With r2SCAN+rVV10, we obtain for the band of the bend of OH bonded to Si (mixed with the motion of the slab's own bonds; the lower in wavenumber of 2 such; one mode per cell) at the reacting site after the step O-HfCl3* + N2H4 → O-HfCl2(NHNH2)* + HCl (earlier: HfCl4 binds at O-H and loses Cl as HCl) on hydroxylated α-cristobalite SiO₂(101) (single silanols, 4.9 OH/nm²) (1.6 nm² cell) (remark: such values missed their lab check in r2SCAN+rVV10; the product may have lower forms; less sure, as it couples to atoms that were held) a vibrational frequency in the harmonic approximation of 863 cm-1.